BrCs₂I₅Sn (No. 107)
functional: PET-OMAD-S (machine-learned potential)
E_f: -1.13 eV atom⁻¹

ordered Hf₀.₈Zr₀.₂N (No. 166), (010)-plane biaxial strain: +2%
functional: PET-OMAD-S (machine-learned potential)
atomic volume: 11.7 Å^3/atom

Cd2BeSSe2 (I-4m2)
functional: DFT (PBE)
bulk elastic modulus: 56 GPa

PtIr3Si4 (P4mm)
functional: DFT (PBEsol)
calculated E_g: 0.00 eV